DFT results

r2SCAN+rVV10 gives the reaction Co(CO)3(NO) → Co(CO)2(NO)* + CO on amorphous SiO<sub>2</sub> surface bearing 4.1 OH groups per nm² (A = 1.45 nm² per cell) (remark: one patch of a glass that a learned potential made; the slab has a lower form) a Bader net atomic charge of the reacting O at the saddle point of -1.47 e, a Bader net atomic charge of the reacting Co at the saddle point of 0.83 e and a Bader net atomic charge of the reacting C at the saddle point of 1.18 e.

r2SCAN+rVV10 gives the reaction O-H* + HfCpCl3 → O-HfCl3* + CpH (HfCpCl3 = trichloro(cyclopentadienyl)hafnium) at a full inhibitor layer of acetylacetone (enol) (bound by Hacac + OH* → C5H7O2* + H2O; 3.3 per nm²), less one molecule per cell, on amorphous HfO<sub>2</sub> surface bearing 6.7 OH groups per nm² (A = 1.19 nm² per cell) (remark: one patch of a glass that a learned potential made) a Bader net atomic charge of the reacting O at the saddle point of -1.31 e, a Bader net atomic charge of the reacting H at the saddle point of 0.41 e, a Bader net atomic charge of the reacting Hf at the saddle point of 2.52 e and a Bader net atomic charge of the reacting C at the saddle point of -0.19 e.